First-principles data

| Compound | Space group | Case | Functional | Result |
|---|---|---|---|---|
| CdAs₂ (cadmium diarsenide) | I4₁22 | +2% biaxial strain in the (110) plane, other dimensions held | r²SCAN | onset of strong absorption (10 per μm) 1.733 eV; reflectance at 589 nm 43.86 %; refractive index at 589 nm 4.660; extinction coefficient at 589 nm 1.080; refractive index at 193 nm 1.220; extinction coefficient at 193 nm 2.170 |
| Ge2Sn2STe3 | P4mm | - | r²SCAN | onset of strong absorption (10 per μm) 0.823 eV; reflectance at 589 nm 64.35 %; refractive index at 589 nm 3.796; refractive index at 193 nm 1.192; extinction coefficient at 193 nm 1.883 |